First-principles data

compound	space group	functional	result
AlMn2Ge2	Cm, no. 8	r2SCAN	highest magnetic moment on any atom 3.81 μ_B; saturation magnetic polarisation Js 0.00 T; absolute value of the spin polarization at EF 0.00 %; energy advantage of parallel spin alignment over the best alternative arrangement -17 meV per magnetic atom
ZnMn6Nb2Ti3	P-1, no. 2	r2SCAN	highest magnetic moment on any atom 3.13 μ_B; saturation magnetic polarisation Js 0.00 T; absolute value of the spin polarization at EF 0.00 %